Simulation summary

## NaTl<sub>2</sub>CrCl<sub>6</sub> (No. 164)
GGA-PBEsol results
second-order elastic constant C<sub>44</sub>: 3.73 GPa
maximum local spin moment: 2.720 μB
Poisson's ratio (Voigt–Reuss–Hill average): 0.241
v<sub>L</sub> (polycrystal): 2.166 km/s
transverse sound velocity v<sub>t</sub> of the polycrystalline aggregate: 1.265 km/s
θ<sub>D</sub> from the mean sound velocity: 137.9 K

## HfZrMoZn (No. 216)
GGA-PBEsol results
second-order elastic constant C<sub>44</sub>: 59.28 GPa
Poisson's ratio (Voigt–Reuss–Hill average): 0.360
v<sub>L</sub> (polycrystal): 4.529 km/s
transverse sound velocity v<sub>t</sub> of the polycrystalline aggregate: 2.116 km/s
θ<sub>D</sub> from the mean sound velocity: 271.4 K

## Ca<sub>4</sub>GaP (No. 123)
PET-OMat-S (machine-learned potential) results
second-order elastic constant C<sub>44</sub>: 14.51 GPa
Poisson's ratio (Voigt–Reuss–Hill average): 0.270

## Cs<sub>5</sub>CuBi<sub>2</sub> (No. 166)
MACE-MPA-0 (machine-learned potential) results
second-order elastic constant C<sub>44</sub>: 3.52 GPa
Poisson's ratio (Voigt–Reuss–Hill average): 0.329
v<sub>L</sub> (polycrystal): 1.994 km/s
transverse sound velocity v<sub>t</sub> of the polycrystalline aggregate: 1.006 km/s
θ<sub>D</sub> from the mean sound velocity: 92.08 K

## BaAuZnGa<sub>2</sub> (No. 119)
PET-OMat-S (machine-learned potential) results
second-order elastic constant C<sub>44</sub>: 19.73 GPa
Poisson's ratio (Voigt–Reuss–Hill average): 0.368
v<sub>L</sub> (polycrystal): 2.940 km/s
transverse sound velocity v<sub>t</sub> of the polycrystalline aggregate: 1.345 km/s
θ<sub>D</sub> from the mean sound velocity: 157.9 K

## Ti<sub>2</sub>AgAl<sub>3</sub> (No. 156)
PET-OMat-S (machine-learned potential) results
second-order elastic constant C<sub>44</sub>: 29.44 GPa
Poisson's ratio (Voigt–Reuss–Hill average): 0.344
v<sub>L</sub> (polycrystal): 5.382 km/s
transverse sound velocity v<sub>t</sub> of the polycrystalline aggregate: 2.627 km/s
θ<sub>D</sub> from the mean sound velocity: 341.8 K

## NiAgCu<sub>2</sub> (No. 160)
EAM (force field) results
second-order elastic constant C<sub>44</sub>: 26.16 GPa
Poisson's ratio (Voigt–Reuss–Hill average): 0.388
v<sub>L</sub> (polycrystal): 4.114 km/s
transverse sound velocity v<sub>t</sub> of the polycrystalline aggregate: 1.758 km/s
θ<sub>D</sub> from the mean sound velocity: 249.3 K

## Ti<sub>5</sub>CuAl<sub>4</sub> (No. 123)
EAM (force field) results
second-order elastic constant C<sub>44</sub>: 33.49 GPa
Poisson's ratio (Voigt–Reuss–Hill average): 0.348
v<sub>L</sub> (polycrystal): 5.217 km/s
transverse sound velocity v<sub>t</sub> of the polycrystalline aggregate: 2.517 km/s
θ<sub>D</sub> from the mean sound velocity: 328.6 K

## Ca<sub>4</sub>Au<sub>2</sub>Ge (No. 166)
PET-OMat-S (machine-learned potential) results
second-order elastic constant C<sub>44</sub>: 22.81 GPa
Poisson's ratio (Voigt–Reuss–Hill average): 0.274
v<sub>L</sub> (polycrystal): 3.488 km/s
transverse sound velocity v<sub>t</sub> of the polycrystalline aggregate: 1.947 km/s
θ<sub>D</sub> from the mean sound velocity: 214.4 K

## IrRh<sub>2</sub>Zn (No. 119)
PET-OMAD-S (machine-learned potential) results
second-order elastic constant C<sub>44</sub>: 158.5 GPa
Poisson's ratio (Voigt–Reuss–Hill average): 0.278
v<sub>L</sub> (polycrystal): 5.339 km/s
transverse sound velocity v<sub>t</sub> of the polycrystalline aggregate: 2.960 km/s
θ<sub>D</sub> from the mean sound velocity: 412.0 K

## tetragonal AgInS<sub>2</sub>
r²SCAN results
second-order elastic constant C<sub>44</sub>: 21.04 GPa
Poisson's ratio (Voigt–Reuss–Hill average): 0.384
v<sub>L</sub> (polycrystal): 4.045 km/s
transverse sound velocity v<sub>t</sub> of the polycrystalline aggregate: 1.758 km/s
θ<sub>D</sub> from the mean sound velocity: 203.3 K
measured: Debye temperature 201 K (chalcopyrite)

## AgTaN2 (I-42d)
PET-OMAD-S (machine-learned potential) results
second-order elastic constant C<sub>44</sub>: 23.59 GPa
Γ-point frequency of the computational cell's topmost phonon branch: 907.4 cm⁻¹
Poisson's ratio (Voigt–Reuss–Hill average): 0.415
v<sub>L</sub> (polycrystal): 4.286 km/s
transverse sound velocity v<sub>t</sub> of the polycrystalline aggregate: 1.632 km/s
θ<sub>D</sub> from the mean sound velocity: 226.7 K

## Sc<sub>4</sub>RhInGa<sub>2</sub> (No. 166)
MACE-MPA-0 (machine-learned potential) results
second-order elastic constant C<sub>44</sub>: 28.37 GPa
Poisson's ratio (Voigt–Reuss–Hill average): 0.310
v<sub>L</sub> (polycrystal): 4.532 km/s
transverse sound velocity v<sub>t</sub> of the polycrystalline aggregate: 2.378 km/s
θ<sub>D</sub> from the mean sound velocity: 294.4 K

## IrCu (No. 129)
PET-OMat-S (machine-learned potential) results
second-order elastic constant C<sub>44</sub>: 120.7 GPa
Poisson's ratio (Voigt–Reuss–Hill average): 0.291
v<sub>L</sub> (polycrystal): 4.650 km/s
transverse sound velocity v<sub>t</sub> of the polycrystalline aggregate: 2.526 km/s
θ<sub>D</sub> from the mean sound velocity: 353.7 K

## Ta<sub>3</sub>Mo<sub>2</sub> (No. 139)
PET-MAD-S 1.6 (machine-learned potential) results
second-order elastic constant C<sub>44</sub>: 72.59 GPa
Poisson's ratio (Voigt–Reuss–Hill average): 0.304
v<sub>L</sub> (polycrystal): 4.436 km/s
transverse sound velocity v<sub>t</sub> of the polycrystalline aggregate: 2.355 km/s
θ<sub>D</sub> from the mean sound velocity: 304.2 K

## TiCuAl<sub>2</sub> (No. 166)
PET-OMAD-S (machine-learned potential) results
second-order elastic constant C<sub>44</sub>: 62.71 GPa
Poisson's ratio (Voigt–Reuss–Hill average): 0.301
v<sub>L</sub> (polycrystal): 5.979 km/s
transverse sound velocity v<sub>t</sub> of the polycrystalline aggregate: 3.188 km/s
θ<sub>D</sub> from the mean sound velocity: 431.2 K

## Sc4Cu2ZnAl (R-3m)
PET-MAD-S 1.6 (machine-learned potential) results
second-order elastic constant C<sub>44</sub>: 37.82 GPa
Poisson's ratio (Voigt–Reuss–Hill average): 0.272
v<sub>L</sub> (polycrystal): 5.390 km/s
transverse sound velocity v<sub>t</sub> of the polycrystalline aggregate: 3.015 km/s
θ<sub>D</sub> from the mean sound velocity: 381.6 K

## AgAl<sub>2</sub>Cu<sub>2</sub> (No. 83)
PET-MAD-S 1.6 (machine-learned potential) results
second-order elastic constant C<sub>44</sub>: 86.05 GPa
Γ-point frequency of the computational cell's topmost phonon branch: 317.8 cm⁻¹
Poisson's ratio (Voigt–Reuss–Hill average): 0.331
v<sub>L</sub> (polycrystal): 4.911 km/s
transverse sound velocity v<sub>t</sub> of the polycrystalline aggregate: 2.468 km/s
θ<sub>D</sub> from the mean sound velocity: 343.4 K

## K<sub>5</sub>AuO<sub>2</sub>Te (No. 123)
HSE results
second-order elastic constant C<sub>44</sub>: 8.01 GPa
Poisson's ratio (Voigt–Reuss–Hill average): 0.295
v<sub>L</sub> (polycrystal): 3.397 km/s
transverse sound velocity v<sub>t</sub> of the polycrystalline aggregate: 1.833 km/s
θ<sub>D</sub> from the mean sound velocity: 195.9 K

## Ga4BP4Sb (R3m)
MACE-MPA-0 (machine-learned potential) results
second-order elastic constant C<sub>44</sub>: 31.46 GPa
Poisson's ratio (Voigt–Reuss–Hill average): 0.325
estimated Vickers hardness (empirical correlation): 4.479 GPa
v<sub>L</sub> (polycrystal): 5.122 km/s
transverse sound velocity v<sub>t</sub> of the polycrystalline aggregate: 2.610 km/s
θ<sub>D</sub> from the mean sound velocity: 318.6 K

## ZrTiVN<sub>3</sub> (No. 156)
PET-OMAD-S (machine-learned potential) results
second-order elastic constant C<sub>44</sub>: 184.5 GPa
Poisson's ratio (Voigt–Reuss–Hill average): 0.287

## NbPo2H (R3m)
PET-MAD-S 1.6+D3(BJ) (machine-learned potential) results
second-order elastic constant C<sub>44</sub>: 10.44 GPa
Poisson's ratio (Voigt–Reuss–Hill average): 0.264

## Mg<sub>3</sub>NiPd<sub>2</sub>Ga<sub>3</sub> (No. 189)
SevenNet-0 (machine-learned potential) results
second-order elastic constant C<sub>44</sub>: 29.46 GPa
Γ-point frequency of the computational cell's topmost phonon branch: 224.9 cm⁻¹
Poisson's ratio (Voigt–Reuss–Hill average): 0.402
v<sub>L</sub> (polycrystal): 4.243 km/s
transverse sound velocity v<sub>t</sub> of the polycrystalline aggregate: 1.716 km/s
θ<sub>D</sub> from the mean sound velocity: 228.0 K

## ordered W<sub>0.625</sub>Mo<sub>0.375</sub> (No. 155)
EAM (force field) results
second-order elastic constant C<sub>44</sub>: 147.5 GPa
Poisson's ratio (Voigt–Reuss–Hill average): 0.302
v<sub>L</sub> (polycrystal): 5.457 km/s
transverse sound velocity v<sub>t</sub> of the polycrystalline aggregate: 2.905 km/s
θ<sub>D</sub> from the mean sound velocity: 378.7 K

## CsLaSnF6 (P321)
PET-MAD-S 1.6 (machine-learned potential) results
second-order elastic constant C<sub>44</sub>: 16.36 GPa
Γ-point frequency of the computational cell's topmost phonon branch: 407.1 cm⁻¹
Poisson's ratio (Voigt–Reuss–Hill average): 0.334
v<sub>L</sub> (polycrystal): 3.665 km/s
transverse sound velocity v<sub>t</sub> of the polycrystalline aggregate: 1.831 km/s
θ<sub>D</sub> from the mean sound velocity: 235.4 K

## Ag<sub>2</sub>TlAlS<sub>4</sub> (No. 82)
r²SCAN results
second-order elastic constant C<sub>44</sub>: 20.77 GPa
Poisson's ratio (Voigt–Reuss–Hill average): 0.379
v<sub>L</sub> (polycrystal): 4.007 km/s
transverse sound velocity v<sub>t</sub> of the polycrystalline aggregate: 1.767 km/s
θ<sub>D</sub> from the mean sound velocity: 207.8 K

## PtAgCu<sub>2</sub> (No. 139)
MACE-MPA-0 (machine-learned potential) results
second-order elastic constant C<sub>44</sub>: 84.62 GPa
Poisson's ratio (Voigt–Reuss–Hill average): 0.360
v<sub>L</sub> (polycrystal): 3.979 km/s
transverse sound velocity v<sub>t</sub> of the polycrystalline aggregate: 1.863 km/s
θ<sub>D</sub> from the mean sound velocity: 256.7 K

## HfTaAg (No. 129)
PET-OMat-S (machine-learned potential) results
second-order elastic constant C<sub>44</sub>: 70.60 GPa
Poisson's ratio (Voigt–Reuss–Hill average): 0.311
v<sub>L</sub> (polycrystal): 3.896 km/s
transverse sound velocity v<sub>t</sub> of the polycrystalline aggregate: 2.040 km/s
θ<sub>D</sub> from the mean sound velocity: 254.0 K

## Cd<sub>5</sub>Zn<sub>2</sub>Se<sub>7</sub> (No. 160)
MACE-MPA-0 (machine-learned potential) results
second-order elastic constant C<sub>44</sub>: 12.42 GPa
Poisson's ratio (Voigt–Reuss–Hill average): 0.346

## IrCo<sub>2</sub>Ni (No. 123)
PET-OMat-S (machine-learned potential) results
second-order elastic constant C<sub>44</sub>: 142.4 GPa
Poisson's ratio (Voigt–Reuss–Hill average): 0.246

## RaSr2F6 (I4/mmm)
PET-MAD-S 1.6+D3(BJ) (machine-learned potential) results
second-order elastic constant C<sub>44</sub>: 31.26 GPa
Poisson's ratio (Voigt–Reuss–Hill average): 0.292
v<sub>L</sub> (polycrystal): 4.272 km/s
transverse sound velocity v<sub>t</sub> of the polycrystalline aggregate: 2.316 km/s
θ<sub>D</sub> from the mean sound velocity: 294.6 K

## Hf<sub>2</sub>Ti<sub>2</sub>C<sub>3</sub>N (No. 166)
MACE-MPA-0 (machine-learned potential) results
second-order elastic constant C<sub>44</sub>: 185.4 GPa
Poisson's ratio (Voigt–Reuss–Hill average): 0.218
v<sub>L</sub> (polycrystal): 7.439 km/s
transverse sound velocity v<sub>t</sub> of the polycrystalline aggregate: 4.465 km/s
θ<sub>D</sub> from the mean sound velocity: 654.9 K